Calculated properties

compound, symmetry, theory, "height above the crystal of the lowest other structure that a search finds, as a learned potential, and not DFT, relaxes both [meV per atom]"
V2O3F4, "Cc, monoclinic", a learned potential, -57
KNd2NiO5, "Immm, orthorhombic", a learned potential, 4
Y2PtTl, "Fm-3m, cubic", a learned potential, -107